With a mean-field microkinetic model on RPBE//rev-vdW-DF2 (worse than guessing on published processes), we obtain for thermal Rh ALD on Rh(111) (Rh(Me-amd)(CO)2 + N2O) (doses: 10 Pa for 2 s then 100 Pa for 10 s, with 5 s purges, Me-amd: N,N'-dimethylacetamidinate) (remark: this model missed its lab check; the model has no sink for the precursor's carbon, so any that stays limits growth; unlimited, CVD-like growth from an endless supply of gas) a net Rh GPC at 100 °C of 0.91 atoms/nm².